Calculated properties

Q: What does r2SCAN on HSE06 geometries give for B on Si's site next to interstitial Fe in diamond cubic Si (Fd-3m) (charge 0, spin 3/2, about C3v symmetry, nucleus: Si with 1 B at 2.13 Å, 3 Si at 2.37 to 2.47 Å and 1 Fe at 2.56 Å, 2.56 Å from the atom with the most spin, mean of 3 alike)?
A: The ∫(ρ↑ − ρ↓) dV over the atom's Voronoi cell is 0.012 electrons.